crystal; symmetry; theory; remark; electron effective mass [m₀]
Cs3KGaI5; P1, no. 1; r²SCAN; doubtful; 0.81
KSeO2Br; P21/m; MGGAC; doubtful; 0.54